DFT results

## clean rhodium (111) surface, ordered monolayer of the sulfonic acid C18H38O3S (R-SO3H → RSO3* + ½ H2, R = octadecyl), Γ = 3.22 molecules nm⁻², 1/cell
r²SCAN+rVV10 on rev-vdW-DF2 geometries results
remark: this kind of calculation missed its lab check; such changes were mostly too negative
ΔΦ: -0.14 eV

## clean nickel (111) surface, ordered monolayer of the sulfonic acid C8H18O3S (R-SO3H → RSO3* + ½ H2, R = octyl), Γ = 3.85 molecules nm⁻², 1/cell
r²SCAN+rVV10 on rev-vdW-DF2 geometries results
remark: this kind of calculation missed its lab check; such changes were mostly too negative
ΔΦ: -0.31 eV

## bare Au(111), ordered monolayer of the sulfonic acid C8H18O3S (R-SO3H → RSO3* + ½ H2, R = octyl), 4.58 molecules per nm², 1 per cell
rev-vdW-DF2 results
remark: this kind of calculation missed its lab check; such changes were mostly too negative; without the herringbone reconstruction
ΔΦ: -1.51 eV

## bare (10-10)-oriented GaN surface, ordered monolayer of the carboxylic acid C13H26O2 (R-COOH → RCOO* + H*, R = dodecyl, H* on a surface anion), Γ = 4.06 molecules nm⁻², 2/cell
optB88-vdW on rev-vdW-DF2 geometries results
remark: this kind of calculation missed its lab check; such changes were mostly too negative
work function shift ΔΦ on coating (vacuum-level step, excluding band bending): -0.92 eV

## Si(111), with one OH on each top Si atom, ordered monolayer of the silanetriol C10H7F17O3Si (O-H* + R-Si(OH)3 → O-Si(OH)2R* + H2O, R = 1H,1H,2H,2H-perfluorodecyl), 2.61 molecules per nm², 1 per cell
r²SCAN+rVV10 on rev-vdW-DF2 geometries results
remark: this kind of calculation missed its lab check; such changes were mostly too negative; the silanes aren't cross-linked
work function shift ΔΦ on coating (vacuum-level step, excluding band bending): 0.42 eV

## clean copper (100) surface, ordered monolayer of the thiol C11H25NS (R-SH → RS* + ½ H2, R = 11-aminoundecyl), Γ = 4.51 molecules nm⁻², 2/cell
optB88-vdW on rev-vdW-DF2 geometries results
remark: this kind of calculation missed its lab check; without the metal adatoms that real thiolates bind; such changes were mostly too negative; noisy by about 0.05 eV
ΔΦ: -2.05 eV

## clean tantalum (110) surface, ordered monolayer of the sulfonic acid C10H5F17O3S (R-SO3H → RSO3* + ½ H2, R = 1H,1H,2H,2H-perfluorodecyl), Γ = 2.61 molecules nm⁻², 1/cell
BEEF-vdW on rev-vdW-DF2 geometries results
remark: this kind of calculation missed its lab check; such changes were mostly too negative
ΔΦ: -1.63 eV

## uncovered (110) surface of GeO2 with the rutile structure, ordered monolayer of the amine C10H6F17N (R-NH2 → RNH2*, R = 1H,1H,2H,2H-perfluorodecyl), Γ = 2.24 molecules nm⁻², 2/cell
rev-vdW-DF2 results
remark: this kind of calculation missed its lab check; sensitive to the slab's thickness; such changes were mostly too negative
work function shift ΔΦ on coating (vacuum-level step, excluding band bending): -1.56 eV

## clean ruthenium (0001) surface, ordered monolayer of the carboxylic acid C12H25NO2 (R-COOH → RCOO* + ½ H2, R = 11-aminoundecyl), Γ = 5.29 molecules nm⁻², 1/cell
rev-vdW-DF2 results
remark: this kind of calculation missed its lab check; such changes were mostly too negative
ΔΦ: -2.25 eV

## clean (001) surface of tetragonal, β-Mo2N-structured W2N, ordered monolayer of the phosphonic acid C4H11O3P (R-PO(OH)2 → RPO3H* + ½ H2, R = butyl), Γ = 3.64 molecules nm⁻², 2/cell
optB88-vdW on rev-vdW-DF2 geometries results
remark: this kind of calculation missed its lab check; such changes were mostly too negative; noisy by about 0.05 eV
ΔΦ: -2.01 eV

## bare (110)-oriented RuAl surface, ordered monolayer of the carboxylic acid C13H23F3O2 (R-COOH → RCOO* + ½ H2, R = 12,12,12-trifluorododecyl), Γ = 3.19 molecules nm⁻², 2/cell
BEEF-vdW on rev-vdW-DF2 geometries results
remark: this kind of calculation missed its lab check; r2SCAN+rVV10's magnetism here may be an artefact; such changes were mostly too negative
ΔΦ: -0.33 eV

## bare tetragonal SrTiO3(001), SrO-ended, ordered monolayer of the carboxylic acid C9H18O2 (R-COOH → RCOO* + H*, R = octyl, H* on a surface anion), Γ = 3.3 molecules nm⁻², 1/cell
BEEF-vdW on rev-vdW-DF2 geometries results
remark: this kind of calculation missed its lab check; such changes were mostly too negative
work function shift ΔΦ on coating (vacuum-level step, excluding band bending): 1.59 eV